## BaCu2Al3 [Cmcm, orthorhombic]
r²SCAN results
states at the Fermi level: 0.21 per eV per atom

## Fe2Al [I4/mmm]
r²SCAN results
states at the Fermi level: 0.41 per eV per atom

## Zr3Ru5Si2 [P4/mbm, tetragonal]
r²SCAN results
states at the Fermi level: 0.19 per eV per atom

## NbZnGaAl [I-4m2, tetragonal]
r²SCAN results
states at the Fermi level: 0.34 per eV per atom

## IrZnIn [Pmmm]
r²SCAN results
states at the Fermi level: 0.27 per eV per atom

## CaAg10Al2 [Fmmm, orthorhombic]
r²SCAN results
states at the Fermi level: 0.28 per eV per atom

## LaPdAu11 [C2/m, monoclinic]
r²SCAN results
states at the Fermi level: 0.27 per eV per atom

## ScPt2 [I4_1/amd, tetragonal]
r²SCAN results
states at the Fermi level: 0.35 per eV per atom

## Ca3Zn3Si [C2/m]
r²SCAN results
states at the Fermi level: 0.54 per eV per atom

## Zr3Ru2 [P4/mmm, tetragonal]
r²SCAN results
states at the Fermi level: 0.38 per eV per atom

## Mg14VZn [Amm2, orthorhombic]
r²SCAN results
states at the Fermi level: 0.33 per eV per atom

## Lu6FeSb2 [P-62m, hexagonal]
r²SCAN results
states at the Fermi level: 0.56 per eV per atom

## CaMgAuAl [C2/m]
r²SCAN results
states at the Fermi level: 0.39 per eV per atom

## MgHfPdIn [F-43m, cubic]
r²SCAN results
states at the Fermi level: 0.38 per eV per atom

## BaCo6Ga12 [R-3m, rhombohedral]
r²SCAN results
states at the Fermi level: 0.47 per eV per atom

## Zr3RhO [Cmcm, orthorhombic]
r²SCAN results
states at the Fermi level: 0.46 per eV per atom